DFT results

Compound & Symmetry & Case & Theory & Density of states N(E) averaged over approximately E$_F$ ± 0.4 eV [states/eV per atom] \\
\hline
Pd-Ni-Ag-Sn compound Pd$_3$Ni$_3$Ag$_2$Sn$_4$ & P2/m & neutral Pd vacancy (11-fold site), calculated in a cell of 24 atoms & r2SCAN+SOC & 0.381 \\